Within r2SCAN+rVV10//rev-vdW-DF2, the reaction cyclo[CH(Si)CHCHCHCH]* → (Cp)* + Si* on Si-terminated ZrSi2(021) (axes c < a < b) (remark: the same calculation in rev-vdW-DF2 missed its lab check; the saddle has no imaginary mode on a rigid slab) is found to have an activation energy (E_a) relative to the adsorbed reactant state of 0.34 eV.

Within optB88-vdW//rev-vdW-DF2, the reaction CHCCHCC* → CCHCC* + CH* on Ru(0001) (remark: the same calculation in rev-vdW-DF2 missed its lab check) is found to have an activation energy (E_a) relative to the adsorbed reactant state of 1.25 eV.